Computed values

| Crystal | System | Method | Remark | Result |
|---|---|---|---|---|
| a-GaZnO (Ga:Zn = 1:5) | Zn atom (neighbours O at 1.87, 1.91, 2.07, 2.15 and 2.46 Å; nearest metal Ga at 2.72 Å; 2.26 Å from the defect) at interstitial H (charge +1; as a hydroxyl; nearest metals Zn at 2.3 Å, Zn at 2.3 Å, Zn at 2.5 Å, Zn at 2.6 Å and Zn at 2.6 Å) | LAK on r²SCAN geometries | such values missed their lab check; a learned potential made the glass | QCC C_Q for Zn-67 -30.1 MHz; quadrupolar asymmetry parameter ηQ 0.59 |
| amorphous indium gallium zinc oxide with an atomic ratio of In:Ga:Zn = 1:3:6 | Zn atom (bonded to 4 O and 1 H; to 4 O without the defect; 1.76 Å from the defect) at interstitial H (charge -1; as H on metal; nearest metals Zn at 1.7 Å, Zn at 1.8 Å, Zn at 1.9 Å, Zn at 2.4 Å and Ga at 3.1 Å) | HSE06 on r²SCAN geometries | such values missed their lab check; a learned potential made the glass; usually not the lowest form at this charge; includes a lasting rearrangement of the glass | QCC C_Q for Zn-67 -9.8 MHz |
| amorphous In-Zn oxide (In:Zn = 1:3) | Zn atom (bonded to 4 O; 3.38 Å from the defect) (the lower in coupling of 2 such) at interstitial H (charge -1; as H on metal; nearest metals Zn at 1.7 Å, Zn at 1.8 Å, Zn at 2.4 Å, Zn at 3.0 Å and Zn at 3.3 Å) | HSE06 on r²SCAN geometries | such values missed their lab check; a learned potential made the glass; it may ionize in a larger cell; usually not the lowest form at this charge | QCC C_Q for Zn-67 28.9 MHz |
| a-InZnO (In:Zn = 1:5) | Zn atom (bonded to 4 O at 1.85 to 2.04 Å), defect-free, quenched sample 3 | HSE06 on r²SCAN geometries | such values missed their lab check; a learned potential made the glass; the sign means little, as η is near 1 | QCC C_Q for Zn-67 -23.8 MHz |
| a-GaZnO (Ga:Zn = 1:2) | Zn atom (bonded to 4 O; 3.52 Å from the defect) at an O vacancy holding one H (charge +1; as H on metal; the missing O was bonded to 1 Ga and 2 Zn; nearest metals Ga at 1.7 Å, Zn at 2.0 Å, Zn at 2.1 Å, Ga at 3.0 Å and Zn at 3.4 Å) | r2SCAN meta-GGA | such values missed their lab check; a learned potential made the glass | QCC C_Q for Zn-67 22.2 MHz; quadrupolar asymmetry parameter ηQ 0.47 |
| amorphous In-Zn oxide (In:Zn = 1:2) | Zn atom (bonded to 4 O; to 5 O without the defect; 2.35 Å from the defect) at an O vacancy (charge +2; the missing O was bonded to 4 Zn; nearest metals Zn at 2.0 Å, Zn at 2.4 Å, Zn at 2.8 Å, Zn at 2.8 Å and Zn at 3.1 Å) | r2SCAN meta-GGA | such values missed their lab check; a learned potential made the glass; includes a lasting rearrangement of the glass | QCC C_Q for Zn-67 14.9 MHz; quadrupolar asymmetry parameter ηQ 0.59 |